Calculated properties

crystal	case	method	remark	activation energy in the easiest direction minus the bulk's [eV]	activation energy in the easiest direction minus the bulk's, plus the segregation energy [eV]
sulfur interfacial diffusion at the coincidence-lattice interface of Cu(111) against O-terminated SiO2 α-quartz (0001)	coincidence-site match of 4:1 surface cells, θ = 0°, SiO2 strain 2.8%, 2.8%	RPBE	the same calculation in r2SCAN missed its lab check; an idealized interface; may depend on the cell's width	-0.31	-1.30